Simulation summary

crystal & case & method & remark & substitution energy [eV] \\
\hline
ilmenite-type NiTiO3 & P_Ti, 1-in-8 replacement & DFT-PBEsol & not the ground state & 4.07 \\